Formula & Functional & Entropy of activation at 298 K and 1 bar (singlet pathway, from separated reactants) [J/(mol K)] & Zero-point energy correction to the activation enthalpy from separated reactants (singlet pathway) [kJ mol⁻¹] \\
\hline
the gas-phase ligand exchange GaH2(CH3) + AlH3 → GaH3 + AlH2(CH3) & ωB97X-D3(BJ) & -153.9 & 13.8 \\